Computed values

crystal & space group & functional & remark & computed least direct gap [eV] \\
\hline
Ba5Ru2O9(O2) & C2/c & HSE06 hybrid DFT & - & 2.72 \\
Er(NO$_{3}$)$_{3}$ & P2$_{1}$/c & r2SCAN+rVV10 & 4f levels left out & 3.90 \\